{"compound": "Ag2AsPN4", "space_group": "I-4", "method": "DFT (PBEsol)", "B_0 [GPa]": 171}
{"compound": "Pd4GeSi", "space_group": "P4/mmm", "method": "HSE06 hybrid DFT", "B_0 [GPa]": 159}
{"compound": "Sn2NbTe6", "space_group": "C2/m", "method": "r²SCAN+rVV10", "B_0 [GPa]": 31}
{"compound": "alpha-TiAu", "method": "DFT (PBEsol)", "B_0 [GPa]": 162}